With DFT (r2SCAN), we obtain for the sessile Lomer edge dislocation in cubic BN (boron nitride) (#216) (Burgers vector b = 1/2⟨110⟩, ξ = ⟨110⟩, glide on (001), lowest-energy core configuration among those tried, dipole supercell, d$_{core}$–core = 11 Å) (remark: not checked against measurements; the crystal between the cell's cores is strongly sheared) a shortest B-N bond (at the B core) of 1.46 Å, a longest B-N bond (at the B core) of 1.72 Å and a B-B bond length (at the B core) of 1.72 Å.